Calculated properties

Q: What does PBE give for InGa₂Sb₃ in P6₃mc, No. 186?
A: The bulk elastic modulus is 41 GPa.

Q: What does LDA give for hcp aluminum in P6₃/mmc, No. 194?
A: The density of states within about 0.2 eV of the Fermi energy is 0.413 states/eV per atom, the mean magnitude of the group velocity on the Fermi surface is 15.30 10⁵ m/s, the shear modulus (VRH average) is 21.93 GPa, the Young's modulus (Voigt–Reuss–Hill average) is 60.11 GPa, the elastic stiffness constant C11 is 121.4 GPa and the elastic stiffness constant C12 is 59.92 GPa.
In experiments on Al (Fm-3m), the shear modulus is 26 GPa (bulk). In experiments on Al (fcc, Fm-3m), the Young's modulus is 72 GPa (293 K).